First-principles data

crystal	space group	system	method	remark	result
LaNi₂Al₅	Immm, No. 71	-	r²SCAN	-	bulk modulus B0 102 GPa
ThNi₅Si₃(0 2 1) surface	Cmcm, No. 63	spin-paired calculation	r²SCAN	-	electron work function 4.0 eV
Ga₇WSi₈O₂₈	P1, No. 1	-	r²SCAN	-	computed E_gap 0.8 eV
Ru₂B₃	P6₃/mmc, No. 194	-	r²SCAN	-	magnetization M 0.0 μ_B/atom
HfTaN2	Pbcm	-	OFR2	-	volumetric mass density 14.63 g/cm^3; total density of states (TDOS) at EF 0.30 per eV per atom
Na₂Ni₃O₅	C2/m, No. 12	-	r2SCAN+U+rVV10	the magnetic order is undecided	maximum on-site magnetic moment 1.44 μ_B; magnetization 0.48 T; abs((N_↑ − N_↓)/(N_↑ + N_↓)) at EF 100 %; min(E_non-FM) − EFM 1 meV per magnetic atom
SbO(AsO4)	P212121	-	r²SCAN	-	E_f -1.4 eV atom⁻¹
Gd3Pt4Zn4	Immm	-	r²SCAN	-	average volume per atom 19 Å³/atom